Task: estimate the r2SCAN result for ScRh6Ir (No. 225).
Answer: share of sunlight that a flat surface absorbs 21 %, plasmonic quality −ε1/ε2 at 633 nm 1.05, reflectance at 633 nm 79 %, transmittance of daylight through a film 10 nm thick 15 %, contrast of the reflectance between polarisations at 633 nm 0 points and mean ε2 of the transitions between bands from 800 to 2500 nm 80.9

Task: estimate the PBEsol result for CaZrTa2N4 (No. 164) (wavelength: 633, thickness: 10).
Answer: share of sunlight that a flat surface absorbs 51 %, share of daylight that a film 10 nm thick passes 25 % and width of the hyperbolic range of photon energy 0.00 eV

Task: estimate the r2SCAN+rVV10 result for KPt2Al2 (No. 139).
Answer: share of sunlight that a flat surface absorbs 35 %, ratio of the second-greatest to the greatest of the three principal plasma energies 1 and mean absorption of a small sphere in water from 400 to 700 nm 26.6 μm² per μm³

Task: estimate the r2SCAN result for MgAlB4 (No. 191).
Answer: share of sunlight that a flat surface absorbs 40 %, plasmonic quality −ε1/ε2 at 532 nm 0.00, reflectance at 532 nm 46 % and transmittance of daylight through a film 10 nm thick 49 %

Task: estimate the r2SCAN result for BaNi2Ge (No. 63).
Answer: share of sunlight that a flat surface absorbs 48 %, plasmonic quality −ε1/ε2 at 633 nm 0.06, reflectance at 633 nm 53 %, transmittance of daylight through a film 10 nm thick 32 %, contrast of the reflectance between polarisations at 633 nm 17 points and ratio of the second-greatest to the greatest of the three principal plasma energies 0.92

Task: estimate the r2SCAN+rVV10 result for ZrSb2 (P4/nmm).
Answer: share of sunlight that a flat surface absorbs 46 %, plasmonic quality −ε1/ε2 at 633 nm 0.00 and reflectance at 633 nm 59 %

Task: estimate the r2SCAN result for HfTiN2 (No. 141).
Answer: share of sunlight that a flat surface absorbs 22 %, plasmonic quality −ε1/ε2 at 633 nm 4.50, reflectance at 633 nm 88 %, contrast of the reflectance between polarisations at 633 nm 6 points and ratio of the second-greatest to the greatest of the three principal plasma energies 1

Task: estimate the r2SCAN+rVV10 result for β-ZrSi (Cmcm).
Answer: share of sunlight that a flat surface absorbs 45 %, plasmonic quality −ε1/ε2 at 633 nm 0.00 and reflectance at 633 nm 50 %

Task: estimate the r2SCAN result for LuPdIn (No. 189).
Answer: share of sunlight that a flat surface absorbs 43 %, plasmonic quality −ε1/ε2 at 633 nm 0.12, reflectance at 633 nm 54 %, transmittance of daylight through a film 10 nm thick 27 %, contrast of the reflectance between polarisations at 633 nm 6 points and mean ε2 of the transitions between bands from 800 to 2500 nm 28.0

Q: What does r2SCAN give for Th2B (No. 166)?
A: The share of sunlight that a flat surface absorbs is 35 %, the plasmonic quality −ε1/ε2 at 633 nm is 0.24, the reflectance at 633 nm is 62 %, the contrast of the reflectance between polarisations at 633 nm is 8 points and the ratio of the second-greatest to the greatest of the three principal plasma energies is 1.

Q: What does r2SCAN give for Sc2Sb (No. 129)?
A: The share of sunlight that a flat surface absorbs is 55 %, the plasmonic quality −ε1/ε2 at 555 nm is 0.00, the reflectance at 555 nm is 33 %, the transmittance of daylight through a film 10 nm thick is 43 %, the contrast of the reflectance between polarisations at 555 nm is 7 points and the ratio of the second-greatest to the greatest of the three principal plasma energies is 1.

Q: What does r2SCAN give for SrPd2Al2 (No. 129)?
A: The share of sunlight that a flat surface absorbs is 26 %, the plasmonic quality −ε1/ε2 at 633 nm is 1.03, the reflectance at 633 nm is 69 %, the transmittance of daylight through a film 10 nm thick is 40 % and the contrast of the reflectance between polarisations at 633 nm is 11 points.

Task: estimate the r2SCAN+rVV10 result for NbSeS2 (No. 11).
Answer: share of sunlight that a flat surface absorbs 57 %, plasmonic quality −ε1/ε2 at 633 nm 0.00 and reflectance at 633 nm 41 %

Task: estimate the r2SCAN result for Zr2NCl2 (No. 164).
Answer: share of sunlight that a flat surface absorbs 49 %, plasmonic quality −ε1/ε2 at 633 nm 0.00, reflectance at 633 nm 52 % and transmittance of daylight through a film 10 nm thick 62 %

Task: estimate the r2SCAN result for CaZnGa (No. 187).
Answer: share of sunlight that a flat surface absorbs 35 %, plasmonic quality −ε1/ε2 at 800 nm 0.11, reflectance at 800 nm 71 %, transmittance of daylight through a film 10 nm thick 29 %, contrast of the reflectance between polarisations at 800 nm 35 points and ratio of the second-greatest to the greatest of the three principal plasma energies 0.57

Q: What does r2SCAN give for Ca2Zn6Ge3 (No. 189)?
A: The share of sunlight that a flat surface absorbs is 49 %, the plasmonic quality −ε1/ε2 at 633 nm is 0.00, the reflectance at 633 nm is 48 %, the transmittance of daylight through a film 10 nm thick is 17 % and the contrast of the reflectance between polarisations at 633 nm is 7 points.